First-principles data

Crystal	Case	Functional	Remark	Result
the reaction SiH3CH3* → CH3* + SiH3* on Si-terminated tetragonal MoSi2(112) precovered with 3.6 (Cp) per nm²	1.65 nm² cell	harmonic transition-state theory on rev-vdW-DF2	this method missed its lab check on clean surfaces' barriers; the barrier may be too high, as the path starts above the reactants' lowest state; the layer rearranges into a higher form than its reference, and a lower one may exist; the search may have missed a lower arrangement of the layer	base-10 logarithm of the forward reaction rate constant in s⁻¹ at 200 °C -15.2; base-10 logarithm of the forward reaction rate constant in s⁻¹ at 300 °C -10.7; base-10 logarithm of the forward reaction rate constant in s⁻¹ at 400 °C -7.4; log₁₀ of the reaction probability per gas-surface collision at 300 °C, without blocking by the layer -23.5
Ir(CH<sub>2</sub>CHCH<sub>2</sub>)(CH<sub>2</sub>CHCH)* dissociation into Ir(CH<sub>2</sub>CHCH<sub>2</sub>)* and CH<sub>2</sub>CHCH* on Ir(100)	-	harmonic transition-state theory on r2SCAN+rVV10//rev-vdW-DF2	the same calculation in rev-vdW-DF2 missed its lab check on barriers	base-10 logarithm of the forward reaction rate constant in s⁻¹ at 200 °C 8.9; base-10 logarithm of the forward reaction rate constant in s⁻¹ at 300 °C 9.6; base-10 logarithm of the forward reaction rate constant in s⁻¹ at 400 °C 10.2; lg(k<sub>rev</sub>/s⁻¹) at 300 °C, site-normalised, unit coverages 6.5
the reaction CH3CCH* → CH3CC* + H* on Al-terminated D023-ZrAl3(110)	-	harmonic transition-state theory on RPBE//rev-vdW-DF2	-	base-10 logarithm of the forward reaction rate constant in s⁻¹ at 200 °C -3.7; base-10 logarithm of the forward reaction rate constant in s⁻¹ at 300 °C -0.7; base-10 logarithm of the forward reaction rate constant in s⁻¹ at 400 °C 1.4; lg(k<sub>rev</sub>/s⁻¹) at 300 °C, site-normalised, unit coverages 5.2; log10 of the reactive sticking coefficient at 300 °C -5.4
reaction MoCp(CO)2(NO)* → MoCp(CO)(NO)* + CO* on Mo(321) precovered with 10.8 H per nm²	1.67 nm² of surface per periodic cell	harmonic transition-state theory on r2SCAN+rVV10//rev-vdW-DF2	the same calculation in rev-vdW-DF2 missed its lab check on clean surfaces' barriers; an adsorbed state may be short-lived; may be too fast, as any rise to the separated fragments isn't counted	base-10 logarithm of the forward reaction rate constant in s⁻¹ at 200 °C 9.6; base-10 logarithm of the forward reaction rate constant in s⁻¹ at 300 °C 10.2; base-10 logarithm of the forward reaction rate constant in s⁻¹ at 400 °C 10.7